Computed values

Crystal & Symmetry & Case & Functional & Remark & Result \\
\hline
A15 IrTi$_{3}$ & Pm-3n & - & DFT (PBE) & - & N(E) within ~0.4 eV of E$_{F}$ 1.332 states/eV per atom \\
(010)-oriented As$_{2}$B$_{3}$Sb surface & Imm2 & 10.5 Å film & DFT (PBEsol) & - & surface energy σ 1.70 J/m^2 \\
LuO$_{8}$V$_{2}$Y & I-4 & - & DFT (PBEsol) & doubtful: it includes the strain energy of another functional's geometry & formation energy from the elements -2.99 eV per atom \\
InTe & P-6m2 & 2D slab, 2 layers & SCAN & doubtful & m$_{e}$* 0.13 m_e \\
(010)-oriented GeHfNiSi surface & P2$_{1}$/m & 7.3 Å film & DFT-LDA & - & N(E) within ~0.2 eV of E$_{F}$ 0.711 states/eV per atom \\
ordered CuIn$_{0.5}$Ga$_{0.5}$O$_{2}$ & P-3m1 & Va$_\text{Ga}^{×}$ defect, 32-atom cell, from the pure elements & MACE-MPA-0 (machine-learned potential) & - & energy of formation 5.65 eV \\
(100)-oriented IrNiSi$_{2}$ surface & Pmn2$_{1}$ & 6.9 Å film & r2SCAN meta-GGA & - & WF 4.95 eV \\
ordered CdTe$_{0.25}$S$_{0.75}$ & P-43m & - & CHGNet 0.3.0+D3(BJ) (machine-learned potential) & - & bulk elastic modulus 52 GPa \\
Sn3GeO8 & Pmmm & neutral Sn vacancy (site 2 of 3), 24-atom cell, from the pure elements & PW91 & doubtful: it includes the strain energy of another functional's geometry & energy of formation 10.51 eV \\
Ge$_{2}$Si$_{4}$W$_{3}$ & C2/m & - & DFT (PBE) & - & N(E) within ~0.2 eV of E$_{F}$ 0.149 states/eV per atom; VRH shear modulus G 170.0 GPa; Young's modulus E in the Hill approximation 397.9 GPa \\
ordered WGe$_{0.25}$Si$_{1.75}$ & Amm2 & Zn$_\text{Si}$ defect (site 3 of 5), 1 in 14 & DFT (PBE) & - & substitution energy E$_{sub}$ 0.86 eV \\
ordered Hf$_{0.6}$Zr$_{0.4}$C & R-3m & N$_\text{C}$ defect (next to 6 Zr), 20% N & DFT (PBEsol) & - & N(E) within ~0.4 eV of E$_{F}$ 0.166 states/eV per atom \\